Calculated properties

r²SCAN predicts that an O atom (bonded to 3 Ga; 3.28 Å from the defect) at interstitial H (charge -1; as a hydroxyl; nearest metals Ga at 2.4 Å, Ga at 2.4 Å, In at 2.8 Å, Ga at 2.9 Å and Ga at 3.0 Å) in amorphous In-Ga-Zn oxide (In:Ga:Zn = 1:2:1) (remark: not checked against measurements; a learned potential made the glass; it may ionize in a larger cell; metals trap two of the electrons, and in HSE06 such forms are almost never as stable as charge +1; includes a lasting rearrangement of the glass; without the cell's charged background, about 0.2 eV higher per unit of positive charge; with the core hole its sign may differ) has an initial-state O 1s binding-energy shift (relative to its element's mean in the defect-free film) of -0.14 eV and an initial-state O 1s binding-energy shift (relative to the same atom without the defect) of -0.10 eV.
r²SCAN predicts that the (O_P–O_P) defect complex in zinc-blende gallium(III) phosphide (charge -2, C1 symmetry, local vibrational mode: the 3rd highest of 5, shared by the defect's O and O) (remark: the cell may be too small) has an isotope shift of the harmonic wavenumber (¹⁸O in place of ¹⁶O at both of the defect's O) of -22.8 cm-1.
RPBE on r2SCAN geometries predicts that Co_i in zirconium monocarbide (ZrC) (Fm-3m, #225) (remark: not checked against measurements) has a solution energy (against bulk Co) of 5.07 eV.
HSE06 ΔSCF on r2SCAN+rVV10 geometries gives an O atom (in C4H12NO3Si; bonded to O and C; accepting an H bond from O) of the adsorbed product of the step O-SiH2(NEt2)* + O3 → O-SiH2(NEtCHMe-OOOH)* (earlier: SiH2(NEt2)2 binds at O-H and loses NEt2 as HNEt2) on α-cristobalite SiO2(101) with 4.9 single silanols per nm² (coverage 0.61 per nm²) (remark: its lab check passed, but had no case like this; the product may have lower forms; less sure, as electrons probably drifted into a level that the hole pulls down) a core-level O 1s binding energy (from the vacuum level of the adsorbate-free surface, calibrated to one measured line) of 539.23 eV and a core-level O 1s binding-energy shift (relative to the substrate's own line) of 1.28 eV.
HSE06 gives the (Au_Si–Ga_Si) defect complex in c-silicon (charge 0, spin 1, about C3v symmetry, nucleus: Au with 3 Si at 2.42 Å and 1 Ga at 2.66 Å, part of the defect and with the most spin) (remark: transition-metal guests' couplings missed their lab check; the ground state is unsure; the orbital term is left out, and may be large) an isotropic ¹⁹⁷Au hyperfine coupling a of -50.0 MHz and an axial ¹⁹⁷Au hyperfine coupling b (A∥ = a + 2b) of -10.5 MHz.
PBEsol on HSE06 geometries predicts that the (S_As–V_Ga) defect complex in zinc-blende gallium(III) arsenide (F-43m, #216) (charge 0, spin 1, about Cs symmetry, nucleus: Ga with 4 As at 2.46 to 2.48 Å, 4.5 Å from the atom with the most spin, mean of 2 alike) (remark: the ground state is unsure; the isotropic part lacks core polarization) has an isotropic ⁶⁹Ga hyperfine coupling a of 17.1 MHz and an axial ⁶⁹Ga hyperfine coupling b (A∥ = a + 2b) of 3.78 MHz.
r2SCAN+rVV10 gives an antiparallel bilayer of CdI2-type PbCl2 sliding from AbC AcB to AbC BaC stacking (sites lettered from the bottom, anions in capitals) (remark: not checked against measurements) a change in the electrostatic potential step (vacuum above minus below) of 199.7 mV, a switchable 2D polarization (half the magnitude of the change in the vertical dipole per area) of 0.884 pC/m, an interlayer binding energy of 10.67 meV/Å², a sliding barrier of 28.38 meV per unit cell, a sliding barrier per area of 1.771 meV/Å² and a peak interlayer shear stress of 374 MPa.
r2SCAN ΔSCF on HSE06 geometries gives a Ge atom (bonded to 3 Ge at 2.48 to 2.50 Å; 0.0 Å from the defect's centre; 0.5 Å into the Ge from the interface) at a Ge dangling bond (backed by three Ge) (charge -1; 0.5 Å into the Ge from the interface) in a stack of GeO2 on Ge(111) (remark: atoms' shifts narrowly missed their lab check; one small model of the interface) a core-level Ge 2p binding-energy shift (relative to the same atom without the defect) of -1.04 eV.
ωB97M-V//ωB97X-D3(BJ) predicts that the gas-phase dissociation WCl4(OiPr)2⁻ → WCl4(OiPr)⁻ + OiPr (remark: not checked against measurements; far from the other functionals) has a dissociation energy at 0 K of 3.50 eV.
LDA gives B1-phase GaN with Be occupying 25% and Hf occupying 25% of cation sites (fully relaxed, single Ga24Be12Hf12N48 SQS) (remark: not checked against measurements) a lattice constant a of 4.291 Å.
r2SCAN+rVV10 gives CO2 over fluorinated c-In2O3(111) (bixbyite, 3.4 F_br per nm²) (molecular adsorption, coverage 0.56 nm⁻²) (remark: a bond of the surface opens) a net Bader charge on the adsorbate of -0.18 e and a vacuum level shift on adsorption of 0.43 eV.
LAK ΔSCF on r2SCAN geometries predicts that an O atom (neighbours Zn at 1.93 Å (which has 4 O), Zn at 1.98 Å (4 O), Zn at 2.00 Å (4 O), In at 2.35 Å (5 O); 3.05 Å from the defect) at an O vacancy holding one H (charge +1; as H on metal; the missing O was bonded to 3 In and 1 Zn; nearest metals Zn at 1.9 Å, In at 2.1 Å, In at 2.2 Å, In at 2.8 Å and Zn at 3.0 Å) in amorphous 5:1:3 indium-gallium-zinc oxide (remark: not checked against measurements; a learned potential made the glass; without the cell's charged background, about 0.2 eV higher per unit of positive charge) has a core-level O 1s binding-energy shift (relative to its element's mean in the defect-free film) of -0.36 eV.
r2SCAN+rVV10//rev-vdW-DF2 predicts that solid Fe(C9H10BN6)2 (C9H10BN6 has SMILES c1cnn([BH-](n2cccn2)n2cccn2)c1) (molecular solid, space group: P42/ncm, formula units per primitive cell: 4) (remark: the same calculation in rev-vdW-DF2 missed its lab check on differences between like compounds) has a static sublimation energy (no vibrations) of 151.9 kJ/mol and a sublimation enthalpy at 298 K of 148.0 kJ/mol.
HSE06 on r2SCAN geometries predicts that an O atom (bonded to 2 In and 1 Ga; 1.84 Å from the defect) at interstitial H (charge -1; as a hydroxyl; nearest metals In at 2.6 Å, In at 2.8 Å, In at 2.8 Å, In at 2.8 Å and Ga at 2.8 Å) in indium gallium oxide (amorphous, 2 In per 1 Ga) (remark: such values missed their lab check; a learned potential made the glass; metals trap two of the electrons, and in HSE06 such forms are almost never as stable as charge +1; includes a lasting rearrangement of the glass) has a quadrupole coupling C_Q of ¹⁷O of 4.12 MHz.
optB88-vdW//rev-vdW-DF2 gives the reaction AlH2(dmap)* → AlH(dmap)* + H* on Ni(111) (dmap: 1-dimethylamino-2-propoxide) (remark: the same calculation in rev-vdW-DF2 missed its lab check; no saddle, as the path falls straight to the products; further bonds break past the saddle; the top lies below the separated reactants or products) an energy of the proposed path's top above the adsorbed reactant of -0.05 eV and an energy of the proposed path's top relative to the gas-phase reactant of -2.42 eV.
PBEsol gives the band of the Mo-F stretch of F bonded to Mo (mixed with the Al-O stretch of OH bonded to two Al; the lower in wavenumber of 2 such; one mode per cell) at the reacting site before the step O-H* + O-MoF5* → (O)2MoF4* + HF (earlier: MoF6 binds at O-H and loses F as HF) on hydroxylated (0001) surface of α-Al2O3 at a bridging OH coverage of 15.3 nm⁻² (simulation cell of 1.4 nm²) a mean length of the stretching bonds of 1.896 Å.